Calculated properties

tetragonal ScTiO (P4/nmm), (110) facet, 8.9 Å film / hybrid DFT (HSE06) / electronic density of states near the Fermi level (within about 0.2 eV) 0.490 states/eV per atom
monoclinic Au6Ag2Zn3 (C2/m) / vdW-DF2 / electronic density of states near the Fermi level (within about 0.4 eV) 0.260 states/eV per atom
LiBaP (P63/mmc), (11-20) surface, 9.0 Å film / hybrid DFT (HSE06) / E_vac − E_CBM 1.79 eV
monoclinic Hf3Pt2Se10 (C2/m) / DFT (LDA) (remark: doubtful: it includes the strain energy of another functional's geometry) / formation energy from the elements -0.93 eV/atom